Calculated properties

With EAM (force field), we obtain for Mg3Zr2 [R-3m] (+1% equibiaxial strain in (0001)) a lowest optical-branch frequency at the BZ center (negative for an imaginary mode) of 60.92 cm⁻¹. Calculations on BeZnGe2As4 [I-4] with GGA-PBEsol yield a bulk modulus B of 72 GPa. Calculations on ordered Ta0.5Nb0.5PtPd4 [C2/m] with HSEsol+SOC yield a DOS within ~0.4 eV of EF of 0.426 states/eV per atom. With PET-OMat-S (machine-learned potential), we obtain for ordered Sc0.25In0.5Al0.25N [Amm2] an E_form of -0.70 eV atom⁻¹. Calculations on W2GaC [R3m] with LAK yield a DOS within ~0.2 eV of EF of 0.577 states/eV per atom and an avg. Fermi velocity vF of 4.516 10⁵ m/s. Calculations on CdPbP2 [I-42d] with r²SCAN yield a ρ of 5.852 g cm⁻³, a mean nearest-neighbor separation of 2.589 Å, a unit cell dimension a of 6.015 Å, a c-axis length of 11.97 Å and an average nearest-neighbor distance at the 4-coordinate Pb site of 2.624 Å. With HSE06+BSE, we obtain for MgBe3O4 [P63mc] an index of refraction n at a wavelength of 589 nm accounting for electron-hole attraction of 1.772. With GGA-PBEsol, we obtain for Na5LiCl3Br3 [P1] (remark: doubtful) a hole effective mass mh* harmonically averaged over directions of 2.341 m₀. Calculations on LiInTe2 [P-3m1] (uniaxial [11-20] strain of +1.5%) with GGA-PBEsol (remark: without LO-TO splitting) yield a highest phonon wavenumber at q = 0 (without LO–TO splitting) of 250 cm⁻¹. Calculations on ordered In0.4Al0.6P0.4Sb0.6 [R3m] (under an applied pressure of 0.5 GPa) with CAM-B3LYP yield a calculated Eg^dir of 2.942 eV. Calculations on ScInAl2N4 [P2/m] with LDA yield a calculated VBM–CBM gap of 1.79 eV. Calculations on SrCdOTe [P6_3mc] with AM05 yield a lowest optical-branch frequency at the BZ center (negative for an imaginary mode) of 34.55 cm⁻¹. With r²SCAN, we obtain for EuLaPt2Zn2 [P-3m1] a DOS within ~0.2 eV of EF of 0.736 states/eV per atom, a spin polarization P close to the Fermi level of 22.61 % and a maximum local spin moment of 6.831 μB. Calculations on WNb6Pd [I4/mmm] with GGA-PBEsol yield a bulk modulus B of 206 GPa. With r²SCAN, we obtain for MoPd4 [R-3m] (remark: without LO-TO splitting) a highest phonon wavenumber at q = 0 (without LO–TO splitting) of 240 cm⁻¹. With r²SCAN, we obtain for MgH4O2I2 [C2/m] an atomic volume of 19.5 Å³ per atom. With optB88-vdW, we obtain for RuPt3Ni2 [P3m1] (same cell size and shape as RuCo3Ni2) a net spin moment of 0.20 μB/atom. Calculations on Cu2ZnGeTe4 [I-42m] (-4.5% uniaxial strain along [110], other dimensions held) with HISS yield a calculated VBM–CBM gap of 0.47 eV. With GGA-PBEsol, we obtain for AgAlSiTe4 [I-4] a hole effective mass mh* harmonically averaged over directions of 0.251 m₀, a GH of 19.27 GPa, a Young's modulus (Voigt–Reuss–Hill average) of 48.60 GPa, an elastic stiffness c11 of 49.41 GPa, an elastic stiffness c12 of 23.27 GPa and an elastic stiffness c13 of 27.23 GPa. Calculations on AuAg4In3 [P-6m2] with r2SCAN+SOC yield an E_form of 0.04 eV atom⁻¹. Calculations on Ba3GeS3O2 [Cmm2] with r²SCAN yield an average S nearest-neighbor distance of 2.491 Å. With r2SCAN+rVV10+SOC, we obtain for ordered Sn0.125Ge0.875 [I-42m] an E_form of 0.02 eV atom⁻¹. Calculations on CaSn2S3 [P-3m1] (same cell size and shape as CaSn2Se3) with DD-RSH-CAM yield a calculated VBM–CBM gap of 1.16 eV. With GGA-PBEsol, we obtain for CaBe2P2 [P-3m1] a calculated Eg^dir of 1.349 eV.